Simulation summary

r2SCAN gives Y2Ni3AgSi4 (P-4m2) a Fermi-level DOS projected onto Y 4d orbitals (per eV per Y atom) of 0.49, a Fermi-level DOS projected onto Ni 3d orbitals (per eV per Ni atom) of 0.39, a Fermi-level DOS projected onto Ag 4d orbitals (per eV per Ag atom) of 0.093 and a Fermi-level DOS projected onto Si 3p orbitals (per eV per Si atom) of 0.27. r2SCAN gives Y3Mg2Ni2 (Cmmm, no. 65) a Fermi-level DOS projected onto Y 4d orbitals (per eV per Y atom) of 0.79 and a Fermi-level DOS projected onto Ni 3d orbitals (per eV per Ni atom) of 0.34. r2SCAN gives AgSc2S4 (Fd-3m) a Fermi-level DOS projected onto Ag 4d orbitals (per eV per Ag atom) of 0.44, a Fermi-level DOS projected onto Sc 3d orbitals (per eV per Sc atom) of 0.083 and a Fermi-level DOS projected onto S 3p orbitals (per eV per S atom) of 0.55. r2SCAN predicts that VWSi4 (C2/m, no. 12) has a Fermi-level DOS projected onto V 3d orbitals (per eV per V atom) of 0.93, a Fermi-level DOS projected onto W 5d orbitals (per eV per W atom) of 0.57 and a Fermi-level DOS projected onto Si 3p orbitals (per eV per Si atom) of 0.062. r2SCAN gives V3W4Mo4 (C2/m, no. 12) a Fermi-level DOS projected onto V 3d orbitals (per eV per V atom) of 0.55, a Fermi-level DOS projected onto W 5d orbitals (per eV per W atom) of 0.27 and a Fermi-level DOS projected onto Mo 4d orbitals (per eV per Mo atom) of 0.29. r2SCAN gives Pd2SnGe (P2_1/c, no. 14) a Fermi-level DOS projected onto Pd 4d orbitals (per eV per Pd atom) of 0.19, a Fermi-level DOS projected onto Sn 5s orbitals (per eV per Sn atom) of 0.092, a Fermi-level DOS projected onto Sn 5p orbitals (per eV per Sn atom) of 0.27, a Fermi-level DOS projected onto Ge 4s orbitals (per eV per Ge atom) of 0.089 and a Fermi-level DOS projected onto Ge 4p orbitals (per eV per Ge atom) of 0.30. r2SCAN+rVV10 predicts that HgSnBi2 (R-3m, no. 166) has a Fermi-level DOS projected onto Hg 5d orbitals (per eV per Hg atom) of 0.032, a Fermi-level DOS projected onto Sn 5s orbitals (per eV per Sn atom) of 0.10, a Fermi-level DOS projected onto Sn 5p orbitals (per eV per Sn atom) of 0.28, a Fermi-level DOS projected onto Bi 6s orbitals (per eV per Bi atom) of 0.021 and a Fermi-level DOS projected onto Bi 6p orbitals (per eV per Bi atom) of 0.76. r2SCAN predicts that ThCr2Si2-type SrPd2Sb2 has a Fermi-level DOS projected onto Sr 4d orbitals (per eV per Sr atom) of 0.27, a Fermi-level DOS projected onto Pd 4d orbitals (per eV per Pd atom) of 0.26, a Fermi-level DOS projected onto Sb 5s orbitals (per eV per Sb atom) of 0.042 and a Fermi-level DOS projected onto Sb 5p orbitals (per eV per Sb atom) of 0.38. r2SCAN gives TiNiZn (P-62m) a Fermi-level DOS projected onto Ti 3d orbitals (per eV per Ti atom) of 1.16, a Fermi-level DOS projected onto Ni 3d orbitals (per eV per Ni atom) of 0.45 and a Fermi-level DOS projected onto Zn 3d orbitals (per eV per Zn atom) of 0.016. r2SCAN+rVV10 predicts that Y3ScSb4 (Cmmm, no. 65) has a Fermi-level DOS projected onto Y 4d orbitals (per eV per Y atom) of 0.15, a Fermi-level DOS projected onto Sc 3d orbitals (per eV per Sc atom) of 0.17, a Fermi-level DOS projected onto Sb 5s orbitals (per eV per Sb atom) of 0.00 and a Fermi-level DOS projected onto Sb 5p orbitals (per eV per Sb atom) of 0.086. r2SCAN gives GdSi2 (P6/mmm, no. 191) a Fermi-level DOS projected onto Gd 5d orbitals (per eV per Gd atom) of 0.34, a Fermi-level DOS projected onto Gd 4f orbitals (per eV per Gd atom) of 0.059 and a Fermi-level DOS projected onto Si 3p orbitals (per eV per Si atom) of 0.18. r2SCAN predicts that Pr2AlGe6 (C2/m, no. 12) has a Fermi-level DOS projected onto Pr 5d orbitals (per eV per Pr atom) of 0.41, a Fermi-level DOS projected onto Al 3p orbitals (per eV per Al atom) of 0.067, a Fermi-level DOS projected onto Ge 4s orbitals (per eV per Ge atom) of 0.044 and a Fermi-level DOS projected onto Ge 4p orbitals (per eV per Ge atom) of 0.15. r2SCAN gives Ti3Pd4Si4 (Immm, no. 71) a Fermi-level DOS projected onto Ti 3d orbitals (per eV per Ti atom) of 0.63, a Fermi-level DOS projected onto Pd 4d orbitals (per eV per Pd atom) of 0.15 and a Fermi-level DOS projected onto Si 3p orbitals (per eV per Si atom) of 0.13. r2SCAN gives Ba2Mn3Sb2O2 (I4/mmm) a Fermi-level DOS projected onto Ba 5d orbitals (per eV per Ba atom) of 0.11, a Fermi-level DOS projected onto Mn 3d orbitals (per eV per Mn atom) of 0.29, a Fermi-level DOS projected onto Sb 5s orbitals (per eV per Sb atom) of 0.003, a Fermi-level DOS projected onto Sb 5p orbitals (per eV per Sb atom) of 0.009 and a Fermi-level DOS projected onto O 2p orbitals (per eV per O atom) of 0.039. r2SCAN gives ThNbC2 (Pnma) a Fermi-level DOS projected onto Th 6d orbitals (per eV per Th atom) of 0.31, a Fermi-level DOS projected onto Th 5f orbitals (per eV per Th atom) of 0.18, a Fermi-level DOS projected onto Nb 4d orbitals (per eV per Nb atom) of 0.47 and a Fermi-level DOS projected onto C 2p orbitals (per eV per C atom) of 0.13. r2SCAN predicts that LaNi3In6 (Pmmn, no. 59) has a Fermi-level DOS projected onto La 5d orbitals (per eV per La atom) of 0.64, a Fermi-level DOS projected onto La 4f orbitals (per eV per La atom) of 0.092, a Fermi-level DOS projected onto Ni 3d orbitals (per eV per Ni atom) of 0.48, a Fermi-level DOS projected onto In 5s orbitals (per eV per In atom) of 0.051 and a Fermi-level DOS projected onto In 5p orbitals (per eV per In atom) of 0.25. r2SCAN predicts that CaAu5 (F-43m, no. 216) has a Fermi-level DOS projected onto Ca 3d orbitals (per eV per Ca atom) of 0.16 and a Fermi-level DOS projected onto Au 5d orbitals (per eV per Au atom) of 0.063. r2SCAN predicts that Y4Rh3Ga (Pmm2, no. 25) has a Fermi-level DOS projected onto Y 4d orbitals (per eV per Y atom) of 0.64, a Fermi-level DOS projected onto Rh 4d orbitals (per eV per Rh atom) of 0.31, a Fermi-level DOS projected onto Ga 4s orbitals (per eV per Ga atom) of 0.029 and a Fermi-level DOS projected onto Ga 4p orbitals (per eV per Ga atom) of 0.91. r2SCAN predicts that Sc4PtGa3 (Pmm2, no. 25) has a Fermi-level DOS projected onto Sc 3d orbitals (per eV per Sc atom) of 0.77, a Fermi-level DOS projected onto Pt 5d orbitals (per eV per Pt atom) of 0.12, a Fermi-level DOS projected onto Ga 4s orbitals (per eV per Ga atom) of 0.016 and a Fermi-level DOS projected onto Ga 4p orbitals (per eV per Ga atom) of 0.28. r2SCAN predicts that Mg5WRh6 (Immm, no. 71) has a Fermi-level DOS projected onto W 5d orbitals (per eV per W atom) of 0.43 and a Fermi-level DOS projected onto Rh 4d orbitals (per eV per Rh atom) of 0.40. r2SCAN predicts that ScNiCu2 (I4/mmm, no. 139) has a Fermi-level DOS projected onto Sc 3d orbitals (per eV per Sc atom) of 0.41, a Fermi-level DOS projected onto Ni 3d orbitals (per eV per Ni atom) of 0.23 and a Fermi-level DOS projected onto Cu 3d orbitals (per eV per Cu atom) of 0.11. r2SCAN+rVV10 predicts that La4YTe5 (I4/mmm, no. 139) has a Fermi-level DOS projected onto La 5d orbitals (per eV per La atom) of 0.94, a Fermi-level DOS projected onto La 4f orbitals (per eV per La atom) of 0.22, a Fermi-level DOS projected onto Y 4d orbitals (per eV per Y atom) of 0.94, a Fermi-level DOS projected onto Te 5s orbitals (per eV per Te atom) of 0.006 and a Fermi-level DOS projected onto Te 5p orbitals (per eV per Te atom) of 0.072. r2SCAN gives GdMgIn (P-62m, no. 189) a Fermi-level DOS projected onto Gd 5d orbitals (per eV per Gd atom) of 0.26, a Fermi-level DOS projected onto Gd 4f orbitals (per eV per Gd atom) of 0.014, a Fermi-level DOS projected onto In 5s orbitals (per eV per In atom) of 0.002 and a Fermi-level DOS projected onto In 5p orbitals (per eV per In atom) of 0.11. r2SCAN predicts that MnCoAs2 (Pmc21) has a Fermi-level DOS projected onto Mn 3d orbitals (per eV per Mn atom) of 0.61, a Fermi-level DOS projected onto Co 3d orbitals (per eV per Co atom) of 0.78, a Fermi-level DOS projected onto As 4s orbitals (per eV per As atom) of 0.040 and a Fermi-level DOS projected onto As 4p orbitals (per eV per As atom) of 0.25.